At the r²SCAN level, tetragonal MnFe2IrB2 (#109) shows a bulk modulus of 227 GPa.

According to r2SCAN+rVV10, Nb4Fe7Si (P-3m1) has a bulk modulus of 188 GPa.